Computed values

1. cubic Sc2O3 (Ia-3), vacancy of Sc, on the Sc site with 6 O neighbours at a mean 2.12 Å, net spin 0 μB at charge -1 and 1 μB at charge -2, in a metastable form at charge -2: DFT-r2SCAN (remark: one charge is never the lowest (negative U)) mass-weighted displacement ΔQ between the charge states (-1/-2) 5.02 amu^½ Å, largest displacement of an atom between the charge states (-1/-2) 0.78 Å
2. amorphous ternary oxide containing indium and zinc in a mole ratio of 5 to 1, interstitial H (charge 0; as H on metal; nearest metals Zn at 1.7 Å, In at 2.1 Å, In at 3.0 Å, In at 3.1 Å and In at 3.2 Å): DFT-HSE06 (remark: not checked against measurements; a learned potential made the glass; the structure isn't a minimum in HSE06) energy relative to the mean of the two neighbouring charge states (positive if this form is never stable, counting only the hydride at -1) 2.37 eV
3. bilayer of GaSe-type Ga2SSe (Se-Ga-Ga-S from the bottom) on SnS2 sliding from AbC AccA to AbC BaaB stacking, sites labeled bottom to top, uppercase for anions and lowercase for cations, strained to the same lattice parameter: rev-vdW-DF2 (remark: not checked against measurements; sensitive to the choice of valence shells) interlayer binding energy (in AbC AccA stacking) 16.78 meV/Å², sliding barrier (out of AbC AccA stacking) 19.65 meV per unit cell, sliding barrier per area (out of AbC AccA stacking) 1.671 meV/Å², sliding barrier (out of AbC BaaB stacking) 10.92 meV per unit cell, peak interlayer shear stress (out of AbC AccA stacking) 357 MPa
4. monolayer PtSSe on monolayer HfS2, S-Pt-Se from the bottom, in AbC BcA stacking, sites labeled bottom to top, uppercase for anions and lowercase for cations, strained to the same lattice parameter: rev-vdW-DF2 with spin-orbit coupling (remark: not checked against measurements) valence band maximum relative to the vacuum above (at 0.28 of the way from Γ to K) -5.514 eV, share of the valence band maximum on layer 1 from the bottom 16 %, share of the valence band maximum on layer 2 from the bottom 84 %, conduction band minimum relative to the vacuum above (at M) -4.668 eV, share of the conduction band minimum on layer 1 from the bottom 99 %, share of the conduction band minimum on layer 2 from the bottom 1 %
5. zinc-blende SiGe, P_Ge-P_Si associate, an ordered alloy, charge +1, spin 1/2, about C3v symmetry, nucleus: Si with 4 Ge at 2.39 to 2.40 Å, 3.87 Å from the atom with the most spin, mean of 3 alike: r²SCAN on HSE06 geometries (remark: rough, as it's sensitive to the k-mesh; the isotropic part lacks core polarization) isotropic ²⁹Si hyperfine coupling a -22.5 MHz, axial ²⁹Si hyperfine coupling b (A∥ = a + 2b) -1.70 MHz
6. diamond cubic silicon (Fd-3m, No. 227), Se_Si-Sn_Si associate, charge +1, spin 1/2, about C3v symmetry, nucleus: Si with 4 Si at 2.35 to 2.36 Å, 8.15 Å from the atom with the most spin, mean of 3 alike: r²SCAN on HSE06 geometries (remark: probably depends on the cell's size) net spin on the atom (in its Voronoi cell) 0.003 electrons
7. bare alpha-MoO3(010), etch step F2(g) → F (near the surface, with no covalent bond to it) + F (on 1 Mo) (F2 breaking its F-F bond), cell area 1.29 nm²: transition-state theory on HSE06-D3(BJ)//r²SCAN+rVV10 (remark: not checked against measurements; the slab may be too thin) log10 of the rate of crossing the barrier in s⁻¹ (from the gas at 1 Torr, per free site, 25 °C) -20.2, log10 of the rate of crossing the barrier in s⁻¹ (from the gas at 1 Torr, per free site, 250 °C) -10.5, log10 of the rate of crossing the barrier in s⁻¹ (from the gas at 1 Torr, per free site, 600 °C) -5.1
8. interstitial O atom in the vicinity of the a-HfO2/a-In3GaZn2O8 interface, in amorphous In3GaZn2O8, 4.3 Å from interface 2, coordinated by 2 In and 2 Zn in charge state +2 and by 3 In and 1 Zn in charge state -2: DFT-HSE06 (remark: one site in one model; the defect moves or rebonds away from this site; its depth differs with its charge) net spin moment (charge state +2) 2 μB, length of the O atom's shortest bond, to Zn (charge state +2) 1.879 Å, intrinsic atomic orbital (IAO) charge of the O atom (charge state +2) -1.04 e, largest Hirshfeld spin of one atom, on O (charge state +2) 0.97 μB
9. Ta(CH3)3Cl2* → Ta(CH3)3Cl* + Cl* on H-precovered, Si-terminated TaSi2(10-12) (13.8 H/nm²), A = 1.53 nm²: r²SCAN+rVV10//rev-vdW-DF2 (remark: the same calculation in rev-vdW-DF2 missed its lab check on clean surfaces' barriers; the surface itself rearranges; it binds differently on the clean surface) energy of the transition state less that on the clean surface, both relative to the gas 1.43 eV
10. Ge(100)-(2×1), with one Cl on each dimer atom, after replacing 0.8 Cl per nm² by F, 1.28 nm² cell: rev-vdW-DF2//r²SCAN+rVV10 (remark: r2SCAN+rVV10 missed its lab check on level shifts) shift of the vacuum level from the unmodified surface (against the potential deep in the slab) 0.07 eV
11. zinc-blende ZnS (F-43m, No. 216), Sb_Zn: DFT-r2SCAN distance from the Sb atom to its nearest neighbour, S (charge +3) 2.37 Å, displacement of the Sb atom from the lattice site (charge +3) 0.03 Å, distance from the Sb atom to its nearest neighbour, S (charge +2) 2.49 Å, displacement of the Sb atom from the lattice site (charge +2) 0.03 Å, distance from the Sb atom to its nearest neighbour, S (charge -1) 2.60 Å, displacement of the Sb atom from the lattice site (charge -1) 0.94 Å
12. bare anatase TiO2(101), surface Ti atom (bonded to 5 O, and to N of the adsorbate; 0.7 Å below the adsorbate-free surface's top heavy atom) beside intact adsorbed benzotriazole, coverage 0.86 per nm²: r²SCAN on r²SCAN+rVV10 geometries (remark: less sure, as electrons probably drifted into a level that the hole pulls down) Bader charge of Ti (with the core hole, counting its charge) 2.09 e
13. Ga2O3 in the amorphous state, Ga atom (bonded to 4 O at 1.84 to 1.86 Å) (the lower in coupling of 2 such), defect-free quenched configuration #7: LAK on r²SCAN geometries (remark: such values missed their lab check; a learned potential made the glass) quadrupole coupling C_Q of ⁷¹Ga 10.9 MHz
14. In2O3 in the amorphous state, O vacancy (charge +2): DFT-r2SCAN (remark: not checked against measurements; a learned potential made the glass; without the cell's charged background, about 0.2 eV higher per unit of positive charge; with the core hole its sign may differ; some sites aren't minima in HSE06; some sites include a lasting rearrangement of the glass) initial-state O 1s binding-energy shift (averaged over the O within 4 Å of the defect, relative to the same atoms without it, mean over 29 sites) 0.18 eV, initial-state O 1s binding-energy shift (averaged over the O within 4 Å of the defect, relative to the same atoms without it, lowest of 29 sites) -0.02 eV, initial-state O 1s binding-energy shift (averaged over the O within 4 Å of the defect, relative to the same atoms without it, highest of 29 sites) 0.37 eV
15. second transition state in the aqueous cleavage of the Si-O bond of Si(OH)3-OSO2OH (a cluster model of SiO2 in sulfuric acid) by water (helped by NH3), 3 further explicit waters, etchant at 1 mol/L, associative path; at this point: Si-O breaks: ωB97M-V/SMD//B3LYP-D4 Si-O Wiberg bond order (bond to the leaving group) 0.21, intrinsic atomic orbital charge on the central Si 1.90 e, intrinsic atomic orbital charge on the leaving O -1.02 e
16. gas-phase dissociative electron attachment e⁻ + TiCp(NMe2) → Ti(NMe2) + Cp⁻: CCSD(T)//ωB97X-D3(BJ) (remark: not checked against measurements; a ground state's spin is unsure) thermochemical threshold energy at 0 K 2.81 eV
17. In on Ta's site in amorphous TaC, mean over sites: RPBE on r²SCAN geometries (remark: not checked against measurements; a learned potential made the glass; other atoms move most in some hops; some hops don't start from their lowest state; only 2 sites gave a value; sites were chosen for an easy hop of the host's atom) barrier to hop into a neighbouring Ta vacancy 0.43 eV
18. In-Ga-Zn oxide (amorphous, 4:2:3 metal atomic ratio), H atom (neighbours Zn at 1.58 Å (which has 3 O), Ga at 1.79 Å (4 O); nearest O at 2.39 and 2.56 Å) at an O vacancy with one H 3.1 Å away (charge 0; as H on metal; the missing O was bonded to 1 In, 1 Ga and 2 Zn; the metals nearest to the vacant site are Zn at 1.9 Å, In at 2.2 Å, In at 2.4 Å, Ga at 2.7 Å and Ga at 3.4 Å): LAK on r²SCAN geometries (remark: not checked against measurements; a learned potential made the glass; it may ionize in a larger cell; this form is never the stable one in HSE06) isotropic ¹H hyperfine coupling 19.5 MHz, principal ¹H hyperfine value (smallest in size) 18.1 MHz, principal ¹H hyperfine value (middle in size) 18.3 MHz, principal ¹H hyperfine value (largest in size) 22.0 MHz
19. fluorinated (-111) surface of monoclinic HfO2 with 18.3 F atoms per nm², etch step *HfF4 + *O + HF(g) + H2O(g) → *HfF4-F + *O-H + H2O(g) (HF splitting its H-F bond over HfF4 and O, with H2O as the proton's relay), initial first coordination shell of one Hf: O at 1.96, 1.98, 2.22 Å and F at 2.01, 2.05, 2.14, 2.34 Å, in-plane cell area 1.31 nm²: ωB97M-V//r²SCAN+rVV10 (remark: not checked against measurements; an adsorbed atom ends beneath the surface; other bonds change too; the surface is metastable, as it has a lower form) reaction energy (from the separated reactants to the separated products, at the best site found) -0.07 eV
20. amorphous ternary oxide containing gallium and zinc in a mole ratio of 1 to 1, Zn atom (bonded to 4 O; 3.50 Å from the defect) at an O vacancy holding two H (charge 0; as two H on metals; the missing O was bonded to 2 Ga and 1 Zn; nearest metals Ga at 1.8 Å, Ga at 1.9 Å, Zn at 2.4 Å, Zn at 2.6 Å and Ga at 3.4 Å): HSE06 on r²SCAN geometries (remark: such values missed their lab check; a learned potential made the glass; includes a lasting rearrangement of the glass) quadrupole coupling C_Q of ⁶⁷Zn 14.5 MHz
21. hydroxyl-terminated α-Al2O3(0001) (15.3 μ-OH/nm²), band of the skeletal bend at C bonded to three C and Ru (the lower in wavenumber of 2 such; one mode per cell) at the reacting site after the step Ru(dmbd)(CO)3 → Ru(dmbd)(CO)2* + CO (dmbd = 2,3-dimethylbutadiene), simulation cell of 1.4 nm²: r²SCAN+rVV10 (remark: the product may have lower forms) share of the named motion in the band 23 %
22. the gas-phase protolysis InCl3 + H2O2 → In(OOH)Cl2 + HCl: CCSD(T)//ωB97X-D3(BJ) reaction enthalpy at 298 K 71.5 kJ/mol
23. SrF2(111), reaction Sr* + F* + HBr(g) → SrBr* + HF(g) at a top Sr atom (originally bonded to 7 F), 1.29 nm² cell: r²SCAN+rVV10 (remark: not checked against measurements) reaction energy of the ligand's uptake -0.31 eV
24. PtS2-supported PtSSe layer (Se-Pt-S upward) in AbC CaB registry, sites labeled bottom to top, uppercase for anions and lowercase for cations, strained to the same lattice parameter: rev-vdW-DF2 (remark: not checked against measurements) electrostatic potential step (vacuum above minus below) -610.1 mV